Simulation summary

- AlSb(110) clean surface, neutral Mg atom on Al's site, in-plane supercell area 1.61 nm²: RPBE//r2SCAN+rVV10 (remark: r2SCAN+rVV10 missed its lab check) ΔE_seg(L6→L1, the top layer), negative for favourable segregation -0.27 eV, ΔE_seg(L6→L2), negative for favourable segregation -0.15 eV, E_seg(6→3), negative = favourable 0.01 eV, segregation energy from layer 6 to layer 4, negative if favorable -0.01 eV
- bare GaP (001) slab with a mixed-dimer 2×4 reconstruction, neutral Si atom on Ga's site, in-plane supercell area 2.36 nm²: rev-vdW-DF2//r2SCAN+rVV10 (remark: r2SCAN+rVV10 missed its lab check; the reference's carrier lies at the surface, so it depends on that one's depth) ΔE_seg(L6→L1, the top layer), negative for favourable segregation -0.10 eV, segregation energy from the sixth atomic layer to the second atomic layer (a fourfold site next to one cation) (negative if favourable) -0.35 eV, segregation energy from the sixth atomic layer to the second atomic layer (a fourfold site next to two cations) (negative if favourable) -0.32 eV, segregation energy from the sixth atomic layer to the second atomic layer (a threefold site next to one cation) (negative if favourable) -0.11 eV, segregation energy from layer 6 to layer 4, negative if favorable -0.33 eV
- clean InSb(110), neutral Te atom on Sb's site, 1.80 nm² cell: r2SCAN+rVV10 (remark: this method missed its lab check; may include the trapping of the dopant's carrier) ΔE_seg(L6→L1, the top layer), negative for favourable segregation -0.68 eV, ΔE_seg(L6→L2), negative for favourable segregation -0.28 eV, E_seg(6→3), negative = favourable -0.12 eV, segregation energy from layer 6 to layer 4, negative if favorable -0.08 eV
- GaP(110) clean surface, neutral C atom on P's site, in-plane supercell area 1.25 nm²: HSE06-D3(BJ)//r2SCAN+rVV10 (remark: r2SCAN+rVV10 missed its lab check; its electronic state is in doubt) ΔE_seg(L6→L1, the top layer), negative for favourable segregation -0.46 eV, ΔE_seg(L6→L2), negative for favourable segregation -0.22 eV, E_seg(6→3), negative = favourable 0.05 eV, segregation energy from layer 6 to layer 4, negative if favorable -0.06 eV